reaction Ru(CH3)Cp(CO)2* → Ru(CH3)(CO)2* + (Cp)* on Ru(0001) precovered with 7.5 NH per nm², A = 1.59 nm² by rev-vdW-DF2 (remark: the layer has a lower arrangement that the search missed; DFT didn't follow the whole path; an earlier saddle may be higher) => Ru-C distance in the transition state (breaking bond) 3.27 Å, magnitude of the transition state's imaginary frequency (rigid slab) 137 cm-1, net Bader charge on the adsorbate in the transition state -1.14 e, zero-point correction to the forward barrier -0.13 eV
elementary step Ru(cyclo[CH2CHCHCHCHCH])* → Ru* + cyclo[CH2CHCHCHCHCH]* over RuAl(110) with mixed Al/Ru termination by rev-vdW-DF2 (remark: DFT didn't follow the whole path; further bonds break past the saddle) => Ru-C distance in the transition state (breaking bond) 2.59 Å, magnitude of the transition state's imaginary frequency (rigid slab) 76 cm-1, net Bader charge on the adsorbate in the transition state -1.14 e, zero-point correction to the forward barrier -0.12 eV